Computed values

According to DFT-PBEsol, the band of the antisymmetric C-H stretch of CH3 bonded to C (4 modes per cell) at the reacting site after the step O-H* + Hf(MeCp)2Me(OMe) → O-Hf(MeCp)2Me* + MeOH on α-cristobalite SiO2(101) with a single-silanol density of 4.9 nm⁻² (1.6 nm² per periodic cell) (remark: not checked against measurements; the product may have lower forms) has an infrared intensity per cell for polarization perpendicular to the surface of 5.8 km/mol.